Compound  System  Functional  Remark  Result
reaction Mo(cyclo[C(CHCH3)CHCHCHCHCH])(PhEt)* → Mo(PhEt)* + cyclo[C(CHCH3)CHCHCHCHCH]* on Mo(321)  PhEt: ethylbenzene  harmonic transition-state theory on RPBE//rev-vdW-DF2  only an estimate, as no saddle converged  log10 of the reverse reaction rate per site in s⁻¹ at unit coverages and 300 °C -9.0
AlN (aluminum nitride)  gallium-vacancy pair (GaAl–VN), charge state +1  DFT-r2SCAN  such values missed their lab check, which had only other elements  mean initial-state Al 2p binding energy shift of 2 atoms at 2.4 Å from the defect centre, relative to the pristine crystal 1.16 eV; Al 2p binding energy shift relative to defect-free bulk in the initial-state approximation (single atom 2.5 Å from the defect centre) 1.16 eV; Al 2p binding energy shift relative to defect-free bulk in the initial-state approximation (single atom 2.9 Å from the defect centre) 0.40 eV; Al 2p binding energy shift relative to defect-free bulk in the initial-state approximation (single atom 3.3 Å from the defect centre) 0.37 eV